Calculated properties

With PBEsol, we obtain for Ba2NF (R-3m, #166) (+0.8% biaxial strain in the (0001) plane) a wavenumber of the lowest-lying optical phonon at the Brillouin zone centre (negative if imaginary) of -28.72 cm⁻¹.